We ran HISS on cobalt on the silicon site in 4H-carborundum [P63mc, No. 186] (on the hexagonal site of Si, net spin 4 μB at charge -1 and 3 μB at charge -2) (remark: the spin is unsure; such barriers missed their lab check, and real ones can be far lower) and found that its classical barrier to electron trapping by the defect in charge state -1, from configuration-coordinate curves is 1.87 eV, its Marcus electron-capture barrier, q = -1 is 1.70 eV and its Marcus barrier for valence-band hole capture by the -2 charge state is 2.30 eV.

We ran r2SCAN on boron on the oxygen site in rhombohedral yttrium oxide fluoride [R-3m, No. 166] (remark: this charge state isn't settled) and found that its Bader charge on B for defect charge state q = +5 is 2.37 e, its Bader charge on B for defect charge state q = +3 is 0.99 e, its Bader charge on B for defect charge state q = +1 is -0.30 e, its Bader charge on B for defect charge state q = -1 is -1.49 e, its Bader charge on B for defect charge state q = -2 is -1.84 e and its Bader charge on B for defect charge state q = -3 is -2.16 e.

When the reaction SiC* → C* + Si* on Si-terminated TaSi2(10-12) is calculated with rev-vdW-DF2 (remark: the saddle has no imaginary mode on a rigid slab; the surface itself rearranges), the C-Si separation at the saddle point for the dissociating bond is 2.62 Å, the Bader charge on the adsorbate in the transition state (net) is -1.61 e and the ZPE correction to Ea,fwd is -0.04 eV.

When TaF4 on the Al-terminated (110) surface of Al3Ta is calculated with detailed balance with unit sticking on r²SCAN+rVV10//rev-vdW-DF2 (remark: the same calculation in rev-vdW-DF2 missed its lab check on binding energies), the desorption rate constant at 200 °C, log10(k/s⁻¹) is -16.5, the desorption rate constant at 300 °C, log10(k/s⁻¹) is -10.5 and the desorption rate constant at 400 °C, log10(k/s⁻¹) is -6.4.

We ran HSE06 on interstitial H near the a-HfO2/a-InGaZn4O7 interface (1.8 Å into the amorphous HfO2 from interface 1, bonded to 1 O at charge +1, bonded to 1 Ga + 1 Zn at charge -1) (remark: one site in one model; one charge is only metastable; its depth differs with its charge; this method missed its lab check) and found that its trap energy ET − EV for the +1/-1 transition, with respect to the a-InGaZn4O7 valence band is 3.29 eV, its CTL (+1/-1) depth below the a-InGaZn4O7 CBM is -0.82 eV, its trap energy ET − EV for the +1/-1 transition, with respect to the a-HfO2 valence band is 3.05 eV and its CTL (+1/-1) depth below the a-HfO2 CBM is 2.51 eV.

We ran transition-state theory on optB88-vdW//r²SCAN+rVV10 on the reaction O-H* + Ru(EtCp)2 → O-Ru(EtCp)* + EtCpH (Ru(EtCp)2 = bis(ethylcyclopentadienyl)ruthenium) at a full inhibitor layer of (dimethylamino)trimethylsilane (bound by SiMe3(NMe2) + H* → SiC3H9* + C2H7N; 2.8 per nm²), less one molecule per cell, on a-SiO2 slab with 4.1 surface OH per nm² (1.45 nm² cell, gas at 10 Pa) (remark: not checked against measurements; one patch of a glass that a learned potential made; the slab has a lower form; with estimated vibrations) and found that its activation energy for reaction out of the adsorbed state from the Arrhenius equation at 250 °C is 2.40 eV, its log10[k(250 °C)/s⁻¹] for the adsorbed precursor state reacting is -12.0, its log kb (base 10, backward reaction, s⁻¹) at 250 °C is 2.8, its kB T² d ln k_des/dT for the gaseous product at 250 °C is 1.33 eV, its log10 of the first-order rate constant for desorption of the gaseous product in s⁻¹ at 250 °C is 4.9 and its log10 of the reaction probability per surface collision at 250 °C is -21.4.

When O-deficient, Ga-doped monoclinic ZrO2 (P21/c), 6.25% of cation sites holding Ga and 1.56% of O sites empty for charge neutrality (clamped to the polar phase's (001) plane at +2% biaxial strain, in its own lowest orientation, one quasi-random Zr30Ga2O63 cell) is calculated with r2SCAN (remark: not checked against measurements), the shortest axis of the pseudocubic unit cell is 5.156 Å, the median of the three pseudocubic lattice parameters is 5.163 Å and the longest pseudocubic lattice parameter is 5.386 Å.

When Mg on In's site in zinc-blende InP [F-43m] (in the growth that favours it most, with chemical potentials relative to the elements of -1.23 eV for Mg and -0.52 eV for In) is calculated with r²SCAN+rVV10 with HSE06 band edges (remark: not checked against measurements), the defect formation energy of the -1 charge state for EF at the valence band edge is 1.25 eV and the energy of defect formation with the Fermi level at the gap centre is 0.54 eV.

When chemical (antisite) disorder in Ni2Al3 [P-3m1, No. 164] (long-range order parameter 0.75, where 1 is ordered and 0 random) is calculated with PBEsol, the smallest nearest-neighbour separation between nickel atoms is 2.34 Å, the minimum interatomic distance r_min for Ni-Al pairs is 2.25 Å and the smallest nearest-neighbour separation between aluminum atoms is 2.45 Å.

We ran r²SCAN+rVV10 on Al/Nb co-substituted Pca2₁ HfO2 (Al on 3.12% of cation sites, Nb on 3.12% of cation sites) (stress-free, one quasi-random Hf30AlNbO64 cell, uniform polarization reversal with the polar and spacer layers swapping roles) (remark: this method missed its lab check; real films switch at far lower fields) and found that its intrinsic switching field from the maximum slope of the energy path, forward is 12.8 MV/cm and its intrinsic coercive field from max. dE/dP along the path, backward switching is 12.7 MV/cm.

We ran r²SCAN+rVV10 on trisilylamine adsorbed on a free monolayer of h-BN (coverage 0.74 per nm², intact) and found that its d_min(Si_ads···N_surf), nonbonded is 3.52 Å.

We ran HSE06 (relaxed in HSE06) + transition-state theory with r²SCAN prefactors on hydrogen interstitial (H_i) in amorphous Ga-Zn oxide with Ga:Zn = 1:5 (150-atom sample no. 7) (remark: a learned potential made the glass; the activation energy is too high, to judge by measurements) and found that its lg(D / cm² s⁻¹) at 300 °C, Fermi level at EC, with trapping at charge -1 is -12.9 and its lg(D / cm² s⁻¹) at 400 °C, Fermi level at EC, with trapping at charge -1 is -11.1.

When a free-standing (-111) film of 3 cation layers cut from monoclinic (P21/c) Hf0.5Zr0.5O2 (Hf and Zr in alternate planes, with 4 H2O taken up on each face per 44 Å² cell) is calculated with r²SCAN+rVV10 (remark: not checked against measurements), the distance between cation planes 1 and 2, counting inward from the surface (average of top and bottom faces) is 3.141 Å.

We ran RPBE on rescaled r²SCAN geometries on a neutral vacancy on the nitrogen sublattice in WN (tungsten mononitride) [Pm-3m, No. 221] (removed N referred to the pure element) (remark: not checked against measurements) and found that its formation energy E_f is 2.43 eV.

When Ni(CH2CHCH2) on Ni/Si-terminated NiSi(111) in the presence of preadsorbed silicon (13.0 × 10¹⁴ atoms/cm²) (1.16 nm² cell) is calculated with r²SCAN+rVV10//rev-vdW-DF2 (remark: the same calculation in rev-vdW-DF2 missed its lab check on clean surfaces), the ΔEf (vs. Ni(s), CH4(g), H2(g)) is 2.22 eV and the adsorption energy difference from the bare surface (positive if weaker) is 0.78 eV.

We ran ωB97M(2)//PBE0-D3(BJ) on the gas-phase reaction [ZnCl(NMe2)]2 → 2 ZnCl(NMe2) (remark: not checked against measurements) and found that its dissociation enthalpy ΔH at 298 K is 179.2 kJ mol⁻¹.

When an In atom (bonded to 5 O; to 6 O without the defect; 2.46 Å from the defect) at interstitial H (charge +1; as a hydroxyl; nearest metals Zn at 2.4 Å, In at 2.5 Å, Zn at 2.8 Å, Zn at 2.9 Å and Ga at 3.2 Å) in low-density non-crystalline InGaZnO4 (mass density 4.75 g/cm³) is calculated with HSE06 on r²SCAN geometries (remark: such values missed their lab check, which had only other elements; a learned potential made the glass; includes a lasting rearrangement of the glass), the ¹¹⁵In quadrupole coupling C_Q (eQV_zz/h) is 164 MHz.

When the reaction Si-Si + HF → Si-F + H-Si of one molecule with one Si-Si bond in amorphous SiOₓ with x = 1.5 (modelled as Si44O66) (at one 2.32 Å bond picked as typical, with the attacked Si bonded to 3 O and 1 Si, and the leaving Si to 2 O and 2 Si at angles of 97°, 109° and 130° to the bond, at the transition state) is calculated with r²SCAN+rVV10 (remark: the glass is a bond-switching model; other bonds change too; the highest of 2 saddles; leaves out any barrier to the bond's final parting; a higher saddle may lie on the way), the atoms-in-molecules (AIM) charge on the Si undergoing attack is 2.86 e, the QTAIM charge of the leaving Si atom is 1.87 e, the net Bader charge on the reacting molecule's F is -0.76 e and the transferred-H Bader charge is -0.58 e.

When interstitial H near the a-Hf0.5Zr0.5O2/a-SiO2 interface (1.3 Å into the amorphous SiO2 from interface 1, bonded to 1 O at charge +1, bonded to 1 Si at charge -1) is calculated with HISS (remark: one site in one model; shallow levels aren't counted; its depth differs with its charge), the equilibrium charge state for EF = E_VBM of a-Hf0.5Zr0.5O2 is 1 e and the stable defect charge for the Fermi level at the bottom of the conduction band of amorphous Hf0.5Zr0.5O2 is -1 e.

We ran LC-ωPBE-D3(BJ)/SMD//B3LYP-D4 on the Si(GeH3)2F-GeH3 + HO2⁻ reaction in aqueous solution (Si–Ge bond oxidation, SiGe cluster model) (3 further explicit waters, etchant at 1 mol/L, multistep oxidation) (remark: this method missed its lab check; no saddle was found, so a constrained structure stands in for it) and found that its first transition-state free energy referenced to the reactants at infinite separation (silicon–oxygen bond formation, 25 °C) is 30.0 kJ mol⁻¹.

We ran r2SCAN on hcp-Ru STGB (10-11)[1-210] with Co solute (substituting for Ru 1.9 Å from the boundary plane, one solute atom per 0.66 nm²) (remark: this method missed its lab check) and found that its solute segregation energy, referenced to a substitutional site in bulk Ru (negative values favour segregation) is -0.10 eV.

When the gas-phase dissociative ionization e⁻ + WF5(SMe) → WF4(SMe)⁺ + F + 2 e⁻ is calculated with ωB97M-V//ωB97X-D3(BJ) (remark: not checked against measurements), the reaction threshold energy from thermochemistry at 0 K is 12.60 eV.

When CuO (copper monoxide) [P42/mmc, No. 131] is calculated with r²SCAN+rVV10//rev-vdW-DF2 (remark: not checked against measurements; open d shells are described poorly without a U), the formation energy from the elements is -0.80 eV per atom. When CuO (monoclinic, C2/c) is measured, the formation enthalpy is -157.3 kJ/mol, or -0.8152 eV/atom.

When a C11b MoSi2 bicrystal with Cu-for-Si substitution at its (112)[1-10] symmetric tilt boundary (1.22 solute atoms per nm²) is calculated with r2SCAN, the min. Cu-Si interatomic distance, d_min is 2.17 Å, the min. Cu-Mo interatomic distance, d_min is 2.54 Å, the Bader charge qB of the Cu impurity is -0.43 e and the expansion normal to the boundary relative to the clean boundary is -0.02 Å.

We ran rev-vdW-DF2 on the H-transfer step from adsorbed C2H5 to the W(110) surface, C2H5* → C2H4* + H* (remark: this method missed its lab check) and found that its forward activation barrier from the adsorbed reactant is 0.26 eV.

When NbF5 [C2/m] is calculated with optB88-vdW//rev-vdW-DF2 (remark: not checked against measurements; has imaginary modes), the formation energy from the elements is -3.26 eV per atom. Measurements on it find a formation enthalpy of -1813.8 kJ/mol (298 K).

When tricarbonyl(trimethylenemethane)ruthenium adsorbed on a full inhibitor layer of pivalic acid (bound by tBuCOOH → C5H9O2* + ½ H2; 3.4 per nm²) on pristine Cu(111) (1.48 nm² cell, gas at 10 Pa) is calculated with transition-state theory on r²SCAN+rVV10 (remark: not checked against measurements; with estimated vibrations), the log10 of the equilibrium fractional coverage by the intact molecule at 250 °C, ignoring reactions is -10.1.

When Sc/Nb co-substituted Pca2₁ HfO2 (Sc on 3.12% of cation sites, Nb on 3.12% of cation sites) (stress-free, one quasi-random Hf30ScNbO64 cell, single domain, axis 1 the long one and 3 along the polarization as counted from fluorite) is calculated with PBEsol (remark: not checked against measurements), the elastic modulus C44 is 90 GPa, the elastic modulus C55 is 91 GPa and the elastic modulus C66 is 132 GPa.

We ran PBEsol on HSE06 geometries on nitrogen on the oxygen site next to silicon on the hafnium site in m-hafnium(IV) oxide (charge 0, spin 1/2, on the O site with 4 Hf at a mean 2.20 Å, about C1 symmetry, nucleus: Si with 3 O at 1.65 to 1.71 Å and 1 N at 1.77 Å, part of the defect, 1.77 Å from the atom with the most spin) (remark: this charge is never the stable one) and found that its Voronoi spin population of the atom is -0.003 electrons.

We ran PBEsol ΔSCF on r²SCAN+rVV10 geometries on the clean (110) face of TiO2 in the rutile structure and found that its EB(O 1s) (interior site ~4 Å deep, E_vac = 0, calibrated to one experimental line) is 536.12 eV.

We ran r²SCAN-D4/SMD//B3LYP-D4 with 12 explicit outer waters on the formation of [Co(NH3)2(H2O)4]²⁺ from [Co(NH3)(H2O)5]²⁺ and NH3 in aqueous solution with release of H2O (remark: the same calculation in ωB97M-V/SMD missed its lab check; the method's mean absolute error on like measurements is 1.9 log units) and found that its log stability constant (log₁₀ K) at 25 °C is 3.1.

We ran r²SCAN+rVV10//rev-vdW-DF2 on Al(N(CH3)2)Cl2 adsorbed on Al/Ir-terminated IrAl(110) (remark: the same calculation in rev-vdW-DF2 missed its lab check on binding energies) and found that its harmonic ΔG_ads at 200 °C, 10 Pa is -1.38 eV, its harmonic ΔG_ads at 300 °C, 10 Pa is -1.09 eV and its harmonic ΔG_ads at 400 °C, 10 Pa is -0.80 eV.